Formula	System	Theory	Remark	Result
pristine W(110)	reaction Hf(NO3)4 → HfN4O12* (with its ring open) at a full inhibitor layer of butanethiol (bound by BuSH → C4H9S* + ½ H2; 6.1 per nm²), less one molecule per cell,, 1.48 nm² cell, gas at 10 Pa	transition-state theory on r2SCAN+rVV10	not checked against measurements; from a constrained structure, not a true saddle; the adsorbed precursor is ionized, so this holds only at about one per cell; the inhibitors move aside, over an unknown barrier; the reference layer relaxed to a lower form; the top is only an upper limit; the top may be a constrained point on the way into the layer; with estimated vibrations	log10 of the prefactor of the reaction from the adsorbed state in s⁻¹ (250 °C) 11.5
pristine Ru(0001)	reaction Ru(EtCp)2 → C14H17Ru* + H* (by C-H scission; Ru(EtCp)2 = bis(ethylcyclopentadienyl)ruthenium) at a full inhibitor layer of benzenethiol (bound by PhSH → C6H5S* + ½ H2; 1.9 per nm²), less one molecule per cell,, 1.57 nm² cell, gas at 10 Pa	transition-state theory on optB88-vdW//r2SCAN+rVV10	not checked against measurements; an unconfirmed saddle; assumes that the H is carried off; the inhibitors move aside, over an unknown barrier; with estimated vibrations	log10 of the net rate per site in s⁻¹, ignoring competing reactions (150 °C) 4.0; log10 of the net rate per site in s⁻¹, ignoring competing reactions (250 °C) 4.1; log10 of the net rate per site in s⁻¹, ignoring competing reactions (350 °C) 4.1
bare amorphous HfO2 surface	reaction Ru(tmm)(CO)3 → Ru(tmm)(CO)2* + CO (Ru(tmm)(CO)3 = tricarbonyl(trimethylenemethane)ruthenium), 1.19 nm² cell, gas at 10 Pa	transition-state theory on rev-vdW-DF2//r2SCAN+rVV10	this method missed its lab check on sticking probabilities; one patch of a glass that a learned potential made; the adsorbed molecule has a nearly broken bond	Arrhenius activation energy of the reaction from the adsorbed state (250 °C) 1.27 eV; log10 of the rate constant of the reaction from the adsorbed state in s⁻¹ (250 °C) 1.4
clean TiN(100)	reaction Mo(CO)6 → Mo(CO)5* + CO* at a full inhibitor layer of butanethiol (bound by BuSH → C4H9S* + ½ H2; 5.6 per nm²), less one molecule per cell,, 1.78 nm² cell	optB88-vdW//r2SCAN+rVV10	not checked against measurements; other bonds change too; the reference layer relaxed to a lower form	reaction energy (from the separated reactants to the adsorbed products) 0.96 eV
amorphous SiO2 with 4.1 OH/nm²	reaction O-H* + RuCpEt(CO)2 → O-RuEt(CO)2* + CpH (RuCpEt(CO)2 = dicarbonyl(cyclopentadienyl)(ethyl)ruthenium) at a full inhibitor layer of bis(dimethylamino)dimethylsilane (bound by SiMe2(NMe2)2 + H* → SiC4H12N* + C2H7N; 2.1 per nm²), 1.45 nm² cell	ωB97M-V//r2SCAN+rVV10	not checked against measurements; an unconfirmed saddle; one patch of a glass that a learned potential made; the slab has a lower form	transition-state energy (relative to the separated reactants) 1.67 eV; activation barrier (from the adsorbed state) 2.50 eV; shift of the transition-state energy by the inhibitor (inhibited less uninhibited surface, each at its best site) 1.09 eV
bare Cu(111)	reaction C2H2N3* + H2O → triazole + OH* at a full inhibitor layer of 1,2,4-triazole (bound by triazole → C2H2N3* + ½ H2; 5.4 per nm²), 1.48 nm² cell, gas at 10 Pa	transition-state theory on r2SCAN+rVV10	this method missed its lab check on layers' densities and losses; an upper limit; from a constrained structure, not a true saddle; with estimated vibrations	log10 of the reaction probability per collision (250 °C) -4.3